{"compound": "beta-Ga2O3", "space_group": "C2/m", "system": "interstitial F", "method": "DFT-r2SCAN", "nearest-neighbor F-Ga distance (charge state -1) [Å]": 1.97}
{"compound": "GaSb", "system": "interstitial fluorine", "method": "r²SCAN+rVV10", "nearest-neighbor F-Ga distance (charge state +1) [Å]": 1.95, "nearest-neighbor F-Ga distance (charge state -1) [Å]": 2.19}